PBE+D3 run on Sn3Si (P3m1, #156) finished: mean atomic volume = 31.9 A^3/atom
r2SCAN meta-GGA run on ZnCdO2 (P-6m2, #187), at the lattice parameters of MgZnO2 finished: average nearest-neighbor distance ⟨dNN⟩ = 2.004 Å, average Cd-site bond length (5 nearest neighbors) = 2.058 Å
revPBE run on Al2AsSb (P-4m2) finished: lowest optical-branch frequency at the BZ center (negative for an imaginary mode) = 81.00 1/cm
DFT-LDA run on Sn2GeSi (Pm, #6) finished: formation energy from the elements = 0.11 eV/atom
GGA-PBEsol run on Sb2SeTe2, sheet, +1.6% in-plane biaxial strain (remark: doubtful) finished: ionization potential = 5.04 eV
PET-OMat-S (machine-learned potential) run on NbWAl6 (P4/mmm), at 16 GPa (remark: without LO-TO splitting) finished: highest-frequency Γ mode without LO–TO splitting = 434 1/cm
LDA+U run on NiClI, sheet, -1.2% biaxial strain in its plane (remark: doubtful) finished: EA = 4.41 eV
revTPSS run on Ta2NbCN2 (Ima2) finished: density of electronic states g(E) within roughly 0.4 eV on either side of the Fermi level = 0.229 states/eV per atom